Q: What does rev-vdW-DF2 give for decomposition of adsorbed CHCCCHCO to adsorbed CHCCCH and adsorbed CO on the Rh(100) surface (remark: this method missed its lab check)?
A: The activation energy from the adsorbed reactant is 0.58 eV.

Q: What does r2SCAN+rVV10//rev-vdW-DF2 give for CCHCHCCCHCHC* → CHCHCCCHCHC* + C* on Ir(100) (remark: the same calculation in rev-vdW-DF2 missed its lab check)?
A: The activation energy from the adsorbed reactant is 1.59 eV.

Task: estimate the RPBE//rev-vdW-DF2 result for the reaction Mo(PhEt)2* → Mo(cyclo[C(CHCH3)CHCHCHCHCH])(PhEt)* + H* on Mo(321) precovered with 7.8 H per nm² (1.67 nm² cell, PhEt: ethylbenzene) (remark: an adsorbate's ring lies on the surface, and has nearly left its metal).
Answer: activation energy from the adsorbed reactant 0.93 eV

Q: What does RPBE//rev-vdW-DF2 give for the reaction Ru(CH2CHCHCH2)(PhEt)* → Ru(PhEt)* + CH2CHCHCH2* on Ru(0001) precovered with 7.5 H per nm² (1.59 nm² cell, PhEt: ethylbenzene) (remark: a bond is so stretched that an adsorbate may be little more than its pieces; the barrier may be far too high, as the path may not begin at the reactant's lowest pose; DFT didn't follow the whole path)?
A: The activation energy from the adsorbed reactant is 1.42 eV.

Q: What does RPBE//rev-vdW-DF2 give for the reaction Al(Me-amd)(CH3)* → Al(Me-amd)* + CH3* on Al-terminated NiAl(100) (Me-amd: N,N'-dimethylacetamidinate) (remark: the barrier may be too low, as DFT didn't follow the whole path)?
A: The activation energy from the adsorbed reactant is 1.25 eV.